Calculated properties

Calculations on the (11-20) facet of HgSeTe$_{4}$Zn$_{4}$ in R3m (6.4 Å thick layer) with DFT-r2SCAN yield a surface energy of 0.26 J/m².

With SevenNet-l3i5 (machine-learned potential), we obtain for the (10-10) facet of CoNb$_{2}$Ni$_{3}$ in P6$_{3}$/mmc (12.3 Å thick layer) a surface energy of 1.76 J/m².

Calculations on the (110) facet of AuRuTi$_{2}$ in P4/mmm (4.3 Å thick layer) with HSE12s+SOC (remark: doubtful: it includes the strain energy of another functional's geometry) yield a surface energy of 1.83 J/m².

With DFT-PBEsol, we obtain for the (101) facet of NiPTa$_{4}$ in P4/mcc (3.8 Å thick layer) a surface energy of 2.62 J/m².

Calculations on the (010) facet of AlCaNi in Pbcm (7.5 Å thick layer) with DFT (LDA) (remark: doubtful: it includes the strain energy of another functional's geometry) yield a surface energy of 1.58 J/m².

Calculations on the (010) facet of AlCuSTe in Cc (15.9 Å thick layer) with r2SCAN+D3(BJ)+SOC (remark: doubtful: it includes the strain energy of another functional's geometry) yield a surface energy of 0.60 J/m².

With DFT-r2SCAN, we obtain for the (11-20) facet of Ga$_{3}$InP$_{3}$Sb in P3m1 (10.1 Å thick layer) a surface energy of 0.52 J/m².

Calculations on the (10-10) surface of Fe2Mo in P63/mmc (4.0 Å film) with PBEsol+SOC yield a surface energy of 3.33 J/m².